Crystal, Symmetry, System, Theory, Remark, Result
OH-terminated α-cristobalite SiO2(101) with 4.9 single Si-OH groups per nm², -, "gain peak (mostly the bend of OH bonded to Hf and Si) in the infrared difference spectrum (after less before, reacting groups only, field normal to the surface, 20 cm-1 line width) of the step O-HfBr3* + H2S → O-HfBr2(SH)* + HBr (earlier: HfBr4 binds at O-H and loses Br as HBr), 1.6 nm² per periodic cell", r2SCAN+rVV10, not checked against measurements; the product may have lower forms, IR intensity gained per cell (single-line equivalent at equal height) 140 km/mol
(2×1)-reconstructed Si0.5Ge0.5(100) surface with each dimer atom capped by a single hydrogen atom, -, "reaction Si-H* + ZrCp(NMe2)3 → Si-Zr(C5H5)(NMe2)2* + HNMe2 (ligand exchange on a hydrogen-ended surface), in-plane supercell area 1.22 nm²", ωB97M-V//r2SCAN+rVV10, not checked against measurements; one random arrangement of the alloy, "adsorption energy prior to reaction, negative for binding -0.80 eV; reaction energy after desorption of the gaseous product, relative to the separated reactants -0.39 eV; ΔE_rxn from the separated reactants to the adsorbed products, prior to desorption -0.92 eV; ΔE_des of the gaseous product 0.53 eV"
hydroxyl-covered monoclinic ZrO2(-111) with a bridging OH density of 4.5 × 10¹⁴ cm⁻², -, "surface O atom (bonded to H and Zr, and to Ta of the adsorbate; 0.8 Å above the adsorbate-free surface's top heavy atom) beside intact adsorbed Ta(NMe2)5, 0.75 nm⁻² coverage", r2SCAN on r2SCAN+rVV10 geometries, "at best metastable, as a reacted form is lower; a bond of the surface opens", "atoms-in-molecules (AIM) charge on O in the ground state -1.32 e; Bader charge on O in the core-hole state, including the charge of the hole -0.87 e"
aqueous cleavage of the Si-N bond of Si(OPO(OH)2)(OH)2-NHSiH3 (a cluster model of nitride in phosphoric acid) by HO2⁻ (keeping its O-O bond), -, "3 additional explicit water molecules, 1 M etchant, associative mechanism", LC-ωPBE-D3(BJ)/SMD//B3LYP-D4, this method missed its lab check; the change with temperature is unreliable; ωB97M-V's Si-N barriers are far below those from measured etch rates, common logarithm of the transition-state theory (TST) rate per bond per second in 1 molar etchant at 80 °C 4.9
amorphous In-Ga-Zn oxide (In:Ga:Zn = 1:3:6), -, "O atom (neighbours Ga at 1.92 Å (which has 4 O), Ga at 2.00 Å (4 O), Zn at 2.06 Å (4 O), Zn at 2.26 Å (4 O); 2.39 Å from the defect) at an O vacancy (charge +2; the missing O was bonded to 1 Ga and 3 Zn; nearest metals Ga at 2.0 Å, Zn at 2.1 Å, Zn at 2.7 Å, Zn at 2.8 Å and Ga at 3.4 Å)", r2SCAN with half a core hole, such values missed their lab check; a learned potential made the glass, O K-edge absorption onset shift relative to the same atom without the defect 0.28 eV; shift of the intensity-weighted mean energy of the O K-edge absorption vs. the same atom with the defect absent -0.33 eV
decomposition of SiH3N(C(CH3)(NCH(CH3)2))(CH(CH3)2)* into SiH2N(C(CH3)(NCH(CH3)2))(CH(CH3)2)* and H* on the Ni/Si termination of NiSi(010) (b < a < c axis convention), -, -, r2SCAN+rVV10//rev-vdW-DF2, "the same calculation in rev-vdW-DF2 missed its lab check; a lower, chelated state may have been missed", activation energy from the adsorbed reactant 0.05 eV
CCHCHCHCC* dissociation into CHCHCHC* + C2* on the silicon-terminated (210) surface of TiSi (b < c < a setting), -, -, rev-vdW-DF2, not checked against measurements, ΔE_rxn (species adsorbed separately) 0.07 eV
bare a-Al2O3 surface, -, "C atom (bonded to 3 H and C; one of 2 alike) of intact adsorbed ZnEt2, 0.90 nm⁻² coverage", r2SCAN+rVV10, "one small patch, and a learned potential made the glass; at best metastable, as a reacted form is lower; a bond of the surface opens", length of the shortest carbon–hydrogen bond 1.09 Å; maximum C–H bond length 1.10 Å; C-C bond distance 1.53 Å; height h above the top non-H atom of the adsorbate-free slab 0.8 Å
niobium disilicide, P6222, "C at an interstitial site, CH4/H2 atmosphere at 1 bar per gas, in the absence of compound formation", PBEsol on rescaled r2SCAN geometries, not checked against measurements, "log₁₀ c_eq (dissolved C atoms per host atom, T = 100 °C) -44.5; log₁₀ c_eq (dissolved C atoms per host atom, T = 400 °C) -22.5; log₁₀ c_eq (dissolved C atoms per host atom, T = 800 °C) -12.0"
3C-SiC(001)-2×1:H, -, "reaction SiH2Cl2(g) + H* → SiH2Cl* + HCl(g) (exchange with a surface group; the two bonds swap partners) at a surface Si atom, in-plane supercell area 1.52 nm²", HSE06-D3(BJ)//r2SCAN+rVV10, not checked against measurements, "adsorption energy prior to reaction, negative for binding -0.44 eV; reaction energy after desorption of the gaseous product, relative to the separated reactants 0.58 eV; ΔE_rxn from the separated reactants to the adsorbed products, prior to desorption 0.47 eV; ΔE_des of the gaseous product 0.10 eV"
substitutional Sb on the Ni site in amorphous Ni55W45, -, avg. over sites, DFT-r2SCAN, not checked against measurements; a learned potential made the glass, "ΔE_sub, reference: bulk Sb, bulk Ni 0.93 eV"
"SiMe3(NMe2) adsorbed on fluorinated rutile GeO2(110), with 5.6 terminal F and 5.6 bridging F per nm²", -, molecularly adsorbed at 0.93 per nm², RPBE-D3//r2SCAN+rVV10, "not checked against measurements; the gap nearly closes, so it's sensitive to the cell and method; depends on the slab's thickness", adsorbate binding energy E_b (more negative = stronger binding) -0.95 eV
gaseous CoBr2, -, name: cobalt dibromide, G0W0@ωB97X-D3(BJ)//ωB97X-D3(BJ), not checked against measurements, "BE of occupied level 1 (levels counted from the highest, degeneracies grouped) 10.9 eV; BE of occupied level 2 (levels counted from the highest, degeneracies grouped) 11.1 eV; BE of occupied level 3 (levels counted from the highest, degeneracies grouped) 11.1 eV; BE of occupied level 4 (levels counted from the highest, degeneracies grouped) 11.3 eV; BE of occupied level 5 (levels counted from the highest, degeneracies grouped) 11.3 eV; BE of occupied level 6 (levels counted from the highest, degeneracies grouped) 11.4 eV"
gas-phase dissociation SeMe(NEt2)⁻ (in loosely held pieces) → Se(NEt2) + CH3⁻, -, -, ωB97M-V//ωB97X-D3(BJ), not checked against measurements, D(0 K) 2.31 eV
"V_O defect in amorphous In-Ga oxide, In/Ga = 1/5", -, "simulation cell of 180 atoms, sample ID 3", DD-PBE0 + transition-state theory with r2SCAN prefactors, a learned potential made the glass; not checked against measurements; corrected for the glass's own relaxation, "Arrhenius pre-exponential of the diffusivity as log10(D_0 in cm²/s), q = +2, T = 100–400 °C -0.9"
post-reaction complex of the gas-phase protolysis Ta(CH3O)5 + HI → Ta(CH3O)4I + CH3OH, -, total electron spin 0, ωB97X-D3(BJ), -, length of the Ta–O bond that is cleaved in the reaction 2.33 Å; Mayer bond index of the Ta-O bond that the reaction cleaves 0.33; length of the H–I bond that is cleaved in the reaction 2.66 Å; Mayer bond index of the H-I bond that the reaction cleaves 0.06; Ta–I distance (bond formed in the reaction) 2.84 Å; Mayer bond order for the tantalum–iodine bond established in the course of the reaction 0.77
amorphous HfO2 on an amorphous InGa3Zn2O8 substrate, -, Hf atom (bonded to 5 O at 1.94 to 2.41 Å and 1 F at 1.99 Å; bonded to the added F; 0.6 Å into the amorphous HfO2 from the interface) at an O vacancy with added F (charge +1; 1.1 Å into the amorphous InGa3Zn2O8 from the interface) in a stack, HSE06 ΔSCF, atoms' shifts narrowly missed their lab check; one small model of the interface; includes a wider rearrangement of the stack; the frozen core made Hf's shifts 21% too large in test molecules, defect-induced shift in the Hf 4f binding energy of the same atom -0.35 eV
a single Zn adatom at an A step (with a square microfacet) of Zn(0001), -, -, r2SCAN+rVV10, this method missed its lab check on metal adatoms, "E_ads at the step foot (vs. free atom, negative = bound) -1.428 eV"
aqueous cleavage of the Sn-O bond of Sn(CH3)(OH)2-OSn(OH)2CH3 (a cluster model of a tin-oxo resist) by water, -, hydrolytic cleavage in neat water with 3 additional explicit waters, ωB97M-V/SMD//B3LYP-D4, "this method missed its lab check; includes the metal's uptake of water; the metal may hold too few waters; forms with a further bridge, which can be much lower, were left out", electronic energy of the reactant complex relative to the isolated reactants -78.6 kJ/mol; E_el(TS) − ΣE_el(isolated reactants) for Sn–O cleavage -57.8 kJ/mol; electronic energy change from the isolated reactants to the product complex -65.6 kJ/mol
cleavage of adsorbed RuCl4 to adsorbed RuCl3 plus adsorbed Cl on Ru/Si-terminated CsCl-type RuSi(110) precovered to 4.1 N(CH3)2 per nm², -, slab cell with a surface area of 0.97 nm², harmonic transition-state theory on RPBE//rev-vdW-DF2, "the saddle has no imaginary mode on a rigid slab; the surface itself rearranges; the layer rearranges into a higher form than its reference, and a lower one may exist; any barrier to entering the layer is left out; may be too fast, as any rise to the separated fragments isn't counted", "log10 of the reactive uptake coefficient at 300 °C, excluding site blocking by the layer -21.4"
the third transition state in the aqueous cleavage of the Ge-Ge bond of Ge(GeH3)(OH)2-GeH3 (a cluster model of germanium) by OH⁻, -, "2 further explicit waters, etchant at 1 mol/L, associative path; at this point: H transfer", B3LYP-D4/C-PCM, -, internuclear distance of the scissile Ge–Ge bond to the leaving group 4.135 Å; imaginary frequency (absolute value) 1384 cm-1
tantalum diboride, P6/mmm, "O at an interstitial site, lowest-energy site, O coordinated by 2 B, O from H2O with H2 released", DFT-r2SCAN, "not checked against measurements; the real crystal is probably full of vacancies, unlike this ideal one", dissolution energy neglecting zero-point vibrations 3.98 eV; zero-point-corrected energy of solution ΔE_sol 3.81 eV
amorphous In-Ga-Zn oxide (In:Ga:Zn = 5:1:6), -, "O atom (bonded to 1 In, 1 Ga and 1 Zn; 3.06 Å from the defect) at interstitial H (charge -1; as H on metal; nearest metals In at 1.8 Å, In at 1.9 Å, In at 2.8 Å, Ga at 3.1 Å and In at 3.5 Å)", DFT-r2SCAN, such values missed their lab check; a learned potential made the glass; usually not the lowest form at this charge; includes a lasting rearrangement of the glass, C_Q (e²qQ/h) of ¹⁷O 5.77 MHz; EFG tensor asymmetry 0.45
wurtzite BeO, P63mc, "interstitial Br, in the lowest form on its migration path", DFT-HSE06, a rival form or path lies close; not checked against measurements, "relaxation volume at charge +1, Fermi level at the top of the valence band 26.1 Å³; relaxation volume for q = +1, E_F at the CBM 34.1 Å³"